r2SCAN+rVV10 predicts that the etch step (*O)2SiF2 + MeOH(g) → (*O)SiF2(OCH3) + *OH (MeOH breaking the Si-O back bond) on α-quartz SiO2(0001) with 9.7 geminal silanols per nm² (1.44 nm² cell) has a change in outward dipole moment per cell from the initial surface to the adsorbed products of 0.28 e Å.